Calculated properties

formula; space group; system; theory; remark; result
Ti₂CN; I4₁/amd; Cd diffusion via vacancies, atomically ordered alloy, impurity substituting for titanium and paired with a vacant titanium site; optB86b-vdW on r²SCAN geometries; "the same calculation in r2SCAN missed its lab check; diffusion in real samples may be far faster"; diffusion activation energy at the equilibrium vacancy concentration, bulk Ti reference 9.96 eV
bare Au(111) substrate; -; ordered monolayer of C6H6O (R-OH → RO* + ½ H2, R = phenyl), 4.58 molecules per square nanometre, with 2 in the computational cell; rev-vdW-DF2; "this kind of calculation missed its lab check; such changes were mostly too negative; without the herringbone reconstruction"; ΔΦ -0.66 eV
indium adatom on tungsten (110); -; -; RPBE; the same calculation in r2SCAN+rVV10 missed its lab check on metal adatoms; energy of adsorption from the free atom (negative for stable adsorption) -2.606 eV
RuAl; Pm-3m; Hf diffusion via vacancies, starting pair Hf_Ru–V_Ru, lowest pair with Hf at Al's site, elemental or spontaneous-vacancy rich limits, no competing compounds; RPBE on r²SCAN geometries; "the same calculation in r2SCAN missed its lab check; an upper bound; diffusion in real samples may be far faster"; "activation energy of diffusion with equilibrium vacancies, Ru-rich 3.64 eV; activation energy of diffusion with equilibrium vacancies, Al-rich 2.37 eV"
surface reaction Rh(MeNC(Me)NMe)(CO)₂(a) → Rh(CH₃NC(CH₃)NCH₂)(CO)₂(a) + H(a) on Rh(111) with a preadsorbed C₂H₅ density of 5.1 nm⁻²; -; 1.57 nm² cell, Me-amd: N,N'-dimethylacetamidinate; harmonic transition-state theory on r²SCAN+rVV10//rev-vdW-DF2; "the same calculation in rev-vdW-DF2 missed its lab check on clean surfaces' barriers; any barrier to entering the layer is left out; the slab's lower magnetic state isn't used; may be too fast, as any rise to the separated fragments isn't counted"; log10(s_r) at 300 °C, with s_r the reactive sticking coefficient without blocking by the layer 0.0
amorphous GaZnO_x (Ga/Zn = 2/1); -; "Ga atom (neighbours O at 1.83, 1.86 and 1.90 Å; H at 1.58 Å; nearest metal Ga at 3.10 Å; 1.58 Å from the defect) at an O vacancy holding two H (charge +2; as one H on metal and a hydroxyl; the missing O was bonded to 2 Ga and 2 Zn; nearest metals Ga at 1.7 Å, Ga at 2.3 Å, Zn at 2.4 Å, Zn at 2.5 Å and Ga at 3.5 Å)"; r2SCAN meta-GGA; "such values missed their lab check; a learned potential made the glass; the sign means little, as η is near 1"; "C_Q(⁷¹Ga) 21.8 MHz; asymmetry parameter η of the electric field gradient tensor 0.88"
cubic Sc2O3; Ia-3; N on O's site, net spin 1 μB at charge 0 and 0 μB at charge -1; HISS; such values missed their lab check; "reorganization energy in charge state 0, from the optimized geometry of charge state -1 1.24 eV; Huang–Rhys factor in charge state 0, starting from the geometry of charge state -1 22; ħΩ (charge 0, 0/-1 configuration coordinate) 52 meV; reorganization energy in charge state -1, from the optimized geometry of charge state 0 1.28 eV; Huang–Rhys factor in charge state -1, starting from the geometry of charge state 0 21; ħΩ (charge -1, 0/-1 configuration coordinate) 56 meV"
adsorbate-free Ru(0001); -; "band of the antisymmetric N-C stretch of CH3 bonded to N (mixed with the rock of CH3 bonded to N; the higher in wavenumber of 2 such; 4 modes per cell) at the reacting site after the step Hf(NMe2)4 → Hf(NMe2)3* + NMe2*, 1.0 nm² surface cell"; GGA-PBEsol; the product may have lower forms; d_avg of the bonds involved in the stretching mode 1.452 Å
amorphous InGaZnO4 (cooled at 270 K/ps); -; "In atom (neighbours O at 2.03, 2.18, 2.19, 2.20, 2.23 and 2.28 Å; nearest metal Ga at 3.11 Å; 4.41 Å from the defect) at an O vacancy with one H 3.7 Å away (charge 0; as H on metal; the missing O was bonded to 2 In and 1 Ga; the metals nearest to the vacant site are In at 2.0 Å, Zn at 2.2 Å, Zn at 2.6 Å, Zn at 2.7 Å and Ga at 2.9 Å)"; r2SCAN meta-GGA; "a learned potential made the glass; it may ionize in a larger cell"; "s-orbital spin population in the atom's PAW sphere 0.004 electrons; p component of the local spin magnetization in the PAW sphere 0.002 electrons; d component of the site-projected spin magnetisation (PAW sphere) 0.001 electrons"
α-cristobalite SiO2(101) with 4.9 single silanols per nm²; -; "band of the torsion of OH bonded to Si (mixed with the Hf-C stretch of CH3 bonded to Hf; one mode per cell) at the reacting site after the step O-H* + Hf(MeCp)2Me(OMe) → O-Hf(MeCp)2Me* + MeOH, 1.6 nm² cell"; GGA-PBEsol; "such values missed their lab check in r2SCAN+rVV10; the product may have lower forms"; harmonic frequency 519 cm-1
the reaction Al(C2H5)3* → Al(C2H5)2* + C2H5* on Al/Sc-terminated Al3Sc(111) precovered with 2.5 acac per nm²; -; 2.03 nm² cell, acac: acetylacetonate; RPBE//rev-vdW-DF2; "the layer rearranges into a higher form than its reference, and a lower one may exist; the reactant is unbound in this method, so this means little"; forward barrier E_a,fwd, referenced to the adsorbed reactant 1.03 eV
Ge; -; H-Si pair (Hᵢ–Si_{Ge}), at the measured lattice, charge 0, spin 1/2, about C3v symmetry, nucleus: Si with 1 H at 1.59 Å and 3 Ge at 2.37 to 2.38 Å, part of the defect, 3.32 Å from the atom with the most spin; HSE06 hybrid DFT; "this charge is never the stable one; probably depends on the cell's size; the isotropic part lacks core polarization"; "eigenvalue of A(²⁹Si) closest to zero -127 MHz; middle principal silicon-29 HFC value by magnitude -127 MHz; largest-magnitude principal value of the ²⁹Si hyperfine tensor -200 MHz"
GaP; -; Zn-Cd pair (Zn_{Ga}–Cd_{Ga}), charge -1, spin 1/2, about Cs symmetry, nucleus: Cd with 4 P at 2.48 to 2.55 Å, part of the defect, 2.55 Å from the atom with the most spin; PBEsol on HSE06 geometries; the isotropic part lacks core polarization; "isotropic hyperfine parameter a(¹¹¹Cd) 45.9 MHz; b(¹¹¹Cd) [A∥ = a + 2b] -23.7 MHz"
amorphous InZnO_x (In/Zn = 1/2); -; "metal with a share of the trapped electrons at an O vacancy holding one H (charge -1; with two electrons trapped on metals)"; r²SCAN ΔSCF; "not checked against measurements; a learned potential made the glass; without the cell's charged background, about 0.2 eV higher per unit of positive charge; most sites may ionize in a larger cell; some sites include a lasting rearrangement of the glass; most sites are probably less stable than at charge +1"; "minimum Zn 2p core-level binding-energy shift over 19 Zn sites (relative to the Zn mean in the defect-free film) -0.45 eV; Zn 2p core-level binding energy shift relative to the Zn average in the defect-free film (maximum over 19 sites where the atom is Zn) 0.78 eV; mean Zn 2p core-level binding-energy shift over the 4 sites bonded to 2 O (relative to the Zn mean in the defect-free film) 0.07 eV; mean Zn 2p core-level binding-energy shift over the 15 sites bonded to 3 O (relative to the Zn mean in the defect-free film) -0.01 eV"
single Ti atom adsorbed at a close-packed step of Nb(110); -; -; transition-state theory on PBEsol; "the same calculation in r2SCAN+rVV10 missed its lab check on barriers; functionals disagree on its spin"; "k_hop,down per path (T = 25 °C) 7.2e-10 s⁻¹; k_hop,down per path (T = 100 °C) 1.7e-05 s⁻¹; k_hop,down per path (T = 250 °C) 1.6 s⁻¹; k_hop,down per path (T = 400 °C) 940 s⁻¹"
argutite (GeO₂); -; Hg replacing Ge (Hg_{Ge}), charge-state-specific ground-state geometry; HSE06 hybrid DFT; "the supercell may bias an open shell's anisotropy; not checked against measurements"; "ε(0/-1) − E_VBM at ΔV/V = -1.5% (hydrostatic) 1.783 eV; ε(0/-1) − E_VBM at ΔV/V = +1.5% (hydrostatic) 1.546 eV; thermodynamic transition level ε(0/-1) relative to the valence band maximum under +2% biaxial strain in the (001) plane 1.350 eV; defect level E(0/-1) − E_v, uniaxially stressed along [100] to -1% strain 1.713 eV; defect level E(0/-1) − E_v, uniaxially stressed along [100] to +1% strain 1.622 eV"
excess boron atom in a-Ti₄₂Si₈N₅₀; -; in one cell, at the highest saddle of the easiest endless path, with nearby atoms N 1.39, Si 1.90, Si 2.14, Ti 2.15 Å away, without zero-point energy; r2SCAN meta-GGA; "not checked against measurements; a cell of the glass isn't fully settled; the settled glass's own saddles weren't calculated, which makes the barrier unsure; for H in metallic glasses such barriers are mostly above the measured ones; a learned potential made the glass"; effective permeation barrier per atom, relative to α-rhombohedral B 2.19 eV
an N dangling bond (backed by two Si and one Ga) with added H near the interface of Si3N4 on the polar faces of GaN; -; 1.1 Å into the amorphous Si3N4 from interface 1, the Ga face, (0001), of GaN against Si3N4; r2SCAN meta-GGA; "one site in one model; shallow levels aren't counted; a lower structure may be missing; a form with H as a separate proton is probably lower"; charge state stable throughout the band gap of GaN 0.00 e
aqueous cleavage of the Ge-Si bond of GeH2-Si on an edge of a ten-atom cage cut from silicon and capped with H, as on a (100) face, with Si elsewhere (a cluster model of SiGe) by water; -; +3 explicit H2O, pure H2O, direct, no adduct; LC-ωPBE-D3(BJ)/SMD//B3LYP-D4; "this method missed its lab check; in ωB97M-V/SMD it lies below a neighboring minimum, so is no barrier from that side"; ΔG of TS2 vs. separated reactants (H transfer, 25 °C) 170.5 kJ/mol
amorphous InZnO_x (In/Zn = 5/1); -; "O atom (bonded to 4 In; 3.92 Å from the defect) at an O vacancy holding two H (charge +2; as one H on metal and a hydroxyl; the missing O was bonded to 3 In; nearest metals In at 2.0 Å, In at 2.3 Å, In at 2.7 Å, Zn at 2.8 Å and In at 3.5 Å)"; r2SCAN meta-GGA; "not checked against measurements; a learned potential made the glass; without the cell's charged background, about 0.2 eV higher per unit of positive charge; with the core hole its sign may differ"; "initial-state O 1s core-level shift (CLS) from the mean O binding energy in the defect-free film 0.06 eV; initial-state ΔBE(O 1s) vs. the same atom without the defect 0.06 eV"
monoclinic HfO2(010) between W(110) electrodes; -; "O atom (bonded to 3 Hf at 2.07 to 2.16 Å; 4.0 Å from the defect's centre; 4.4 Å into the monoclinic HfO2(010) from the electrode's outer plane) at C on O's site (1.4 Å outside the electrode's outer plane) in a stack"; PBEsol ΔSCF on r²SCAN geometries; "atoms' shifts narrowly missed their lab check; one small model of the interface; atoms move off their sites; the shift's zero is unsure by a few tenths of an eV"; "O 1s core-level shift relative to the mean binding energy 3 to 5.5 Å from the metal in defect-free monoclinic HfO₂(010) -0.12 eV; O 1s initial-state BE shift relative to the average for atoms between 3 and 5.5 Å from the metal in pristine monoclinic HfO₂(010) -0.12 eV; final-state (screening) component of the O 1s binding-energy shift with respect to the mean peak position 3–5.5 Å from the metal in monoclinic HfO₂(010) without the defect 0.00 eV"
hexagonal BN; -; N vacancy defect (Vac_{N}), spin-polarized, total moment 0 μB at charge state +1 and 1 μB at charge state 0; HISS; such barriers missed their lab check, and real ones can be far lower; E_b (Marcus), hole capture, q = 0 2.45 eV
reaction 1/2 [ScCl3]2(g) + 5/4 SiH3Cl(g) → ScSi(s) + 1/4 SiHCl3(g) + 7/2 HCl(g); -; -; CCSD(T) with measured sublimation enthalpies and rev-vdW-DF2's formation energy of the solid; -; reaction enthalpy at 298 K 3.72 eV
SnS2; P-3m1; cleavage on the (0001) plane, 1T polytype, cut between atomic planes 3.03 Å apart, with S outermost on both sides; optB88-vdW on rescaled r²SCAN+rVV10 geometries; not checked against measurements; "Griffith work of fracture after relaxation in a 1×1 in-plane cell (both fracture surfaces together) 0.335 J/m2; rigid decohesion energy (sum over both surfaces, no relaxation) 0.335 J/m2; ideal cleavage strength (rigid separation, estimated at the r2SCAN+rVV10 peak-stress opening) 1.45 GPa"